monoclinic Cs3AsTe3 [C2/c, no. 15] was studied in HSE06, where its calculated bandgap energy equals 1.4 eV.
Within G0W0 with spin-orbit coupling, tetragonal MgInAlS4 [I-4, no. 82] is found to have a calculated bandgap energy of 4.3 eV.